Computed values

| Compound | Case | Functional | Remark | Binding energy (positive if bound) relative to 2 separate atoms of interstitial H 5.0 Å into the Al0.25Ga0.75N (Fermi level at mid-gap of GaN) [eV] | Binding energy (positive if bound) relative to 2 separate atoms of interstitial H 5.0 Å into the Al0.25Ga0.75N (Fermi level at the CBM of GaN) [eV] |
|---|---|---|---|---|---|
| a Ga vacancy with added 2 H near the interface of pseudomorphic Al0.25Ga0.75N on GaN(0001) | 4.2 Å into the Al0.25Ga0.75N from interface 1, the Ga face, (0001), of GaN against Al0.25Ga0.75N | HSE06 | one site in one model; not checked against measurements | 7.08 | 6.27 |